DFT results

Compound & Space group & Functional & Energy separation between the two highest valence bands [eV] \\
\hline
Fr$_{2}$TlAsCl$_{6}$ & Fm-3m & r²SCAN+rVV10 & 2.43 \\
K$_{2}$NaGaP$_{2}$ & Ibam & r²SCAN+rVV10 & 0.02 \\
AuGaSe$_{2}$ & P4$_{2}$/m & r²SCAN+rVV10 & 0.41 \\
BaCa2(AsO4)2 & R-3 & r2SCAN meta-GGA & 0.00 \\